Calculated properties

| Crystal | Space group | System | Method | Curie temperature from linear response [K] |
|---|---|---|---|---|
| Co3PdN | Pm-3m | transition: Curie | PBE linear response, Monte Carlo | 835 |